Calculated properties

Formula; Space group; Case; Functional; Remark; Result
monoclinic ordered Cd0.25Zn0.75Te; Pm; cell parameters taken from MgZn3Te4; HSEsol+SOC; -; calculated VBM–CBM gap 1.58 eV
NbNi2Si2; I4/mmm; -; vdW-DF2; without LO-TO splitting; highest optical phonon frequency at Γ 490 cm^-1
I; P2/c; +1% biaxial strain in the (001) plane; rVV10; -; "longest I–X distance (X = first-shell neighbor) 3.004 Å; out-of-plane strain ε_⊥ for the (001) orientation -1.228 %"
monoclinic TiVS3Se; Cm; -; rVV10; -; atomic volume 19.5 A^3/atom